ZrAgGe (space group I4/mmm), -0.5% uniaxial strain along [110] / DFT (PBEsol) / computed band gap 0.00 eV
NiEuTmAs2 (space group P63mc, #186) / PBE+U / lattice constant a 4.239 Å / lattice constant c 14.21 Å
Ti4GeSi7 (space group C2), -2.4% uniaxial strain along [010] / DFT (PBEsol) / volume 13.7 Å³/atom
ordered Na0.75Li0.25S (space group P-3m1, #164), +2.4% biaxial strain in the (0001) plane / DFT (PBEsol) (remark: doubtful) / electron effective mass 0.92 m_e